Calculated properties

formula; symmetry; system; method; remark; result
hexagonal SrPtCu; P-6m2, No. 187; -; DFT-r2SCAN; -; "D_calc 8.564 g/cc; average nearest-neighbor distance ⟨dNN⟩ 2.730 Å; a-axis lattice constant 4.276 Å; lattice constant c 4.240 Å; mean Cu-site bond distance (CN = 3) 2.469 Å"
triclinic InBiTa₂O₈; P-1, No. 2; -; DFT-HSE06; -; lowest optical phonon frequency at Γ (imaginary shown as negative) 49.29 cm⁻¹
MgSnSiO5; Cc; -; DFT-r2SCAN; -; "lowest optical phonon frequency at Γ (imaginary shown as negative) 100.3 cm⁻¹; orientationally averaged electronic relative permittivity εr,∞ 3.058; static refractive index n(0) averaged over directions 1.749"
orthorhombic CrIrTe; Cmcm, No. 63; -; HSE06+D3(BJ); -; lowest optical phonon frequency at Γ (imaginary shown as negative) 87.05 cm⁻¹
monoclinic Y₂Ni₂CSi₂; C2/m, No. 12; pressure: 1.5 GPa; DFT-r2SCAN; -; lowest optical phonon frequency at Γ (imaginary shown as negative) 134.2 cm⁻¹
tetragonal BeCu₂GeS₄; I-42m, No. 121; -; DFT-r2SCAN; -; heat of formation -0.61 eV atom⁻¹
tetragonal MgNbPt₂; P4/mmm, No. 123; -; PET-OMAD-S (machine-learned potential); -; "elastic stiffness c44 107.3 GPa; VRH Poisson's ratio 0.286; aggregate compressional wave velocity VP 4.485 km s⁻¹; isotropic aggregate VS 2.457 km s⁻¹; elastic Debye temperature θD 326.0 K"
Hf6N2O; P-31m; -; DFT (LDA); -; atomic volume 14.8 Å^3/atom
rhombohedral HfSn₃S₆Se₂; R-3m, No. 166; -; DFT-PBEsol; -; atomic volume 23.9 Å^3/atom
rhombohedral Ti₇NbC₄; R3m, No. 160; -; DFT-HSE06; -; calculated band gap 0.00 eV
hexagonal Ta₄SnC₂As; P-6m2, No. 187; -; MACE-MPA-0 (machine-learned potential); -; "GH 101.4 GPa; isotropic Young's modulus in the Voigt–Reuss–Hill (VRH) scheme 262.7 GPa; elastic stiffness c11 351.0 GPa; elastic stiffness c12 141.6 GPa; elastic stiffness c13 154.3 GPa; elastic stiffness c33 325.9 GPa"
Tl2ZnF4; I4/mmm; -; DFT-PBEsol; -; low-frequency dielectric constant 36.8
tetragonal ZnTa₂O₆; P4₂/mnm, No. 136; -1.5% uniaxial deformation along [001]; DFT-r2SCAN; without LO-TO splitting; highest phonon wavenumber at q = 0 (without LO–TO splitting) 892 cm⁻¹
orthorhombic RbH₂SI; Pmma, No. 51; -; DFT-r2SCAN; -; "orientationally averaged electronic relative permittivity εr,∞ 2.491; static refractive index n(0) averaged over directions 1.579"
InSbS3; C2/m; +1% biaxial strain in the (100) plane; DD-RSH-CAM; -; calculated lowest direct band-gap energy E_dir 1.924 eV
monoclinic ordered In₀.₇₅Ga₀.₂₅Te₀.₅Se₀.₅; Cm, No. 8; -; MS0; doubtful: it includes the strain energy of another functional's geometry; heat of formation -0.41 eV atom⁻¹